DFT results

cesium tin fluoride (Pnma) by HSE06 => computed energy band gap 4.73 eV
NaTiO(AsO4) (P21/c) by r²SCAN => computed energy band gap 3.55 eV
inverse perovskite OSnSr₃ by HSE06 => computed energy band gap 0.18 eV
thallium tetrafluoroaluminate (P4/mmm) by HSE06 => computed energy band gap 5.47 eV
LiO₄RhTi (Pmc2₁) by LDA => computed energy band gap 0.46 eV
CsGaTe₂ (C2/c) by HSE06 => computed energy band gap 2.13 eV
Mo₃NaSe₃ (P6₃/m) by HSE06 => computed energy band gap 0.00 eV
Zn2(NH2)F3 (C2) by HSE06 => computed energy band gap 5.28 eV